{"formula": "C", "sg": "Fd-3m, No. 227", "case": "Nb_C, charge -1, spin 1, about Td symmetry, nucleus: C with 4 C at 1.54 to 1.56 Å, 2.96 Å from the atom with the most spin, mean of 12 alike", "xc": "HSE", "¹³C hyperfine A-tensor eigenvalue closest to zero [MHz]": 0.72, "¹³C hyperfine tensor eigenvalue with the second-largest absolute value [MHz]": 0.79, "principal ¹³C hyperfine coupling constant of largest magnitude [MHz]": 2.54, "core-polarization correction to the ¹³C Fermi-contact hyperfine coupling [MHz]": 0.21}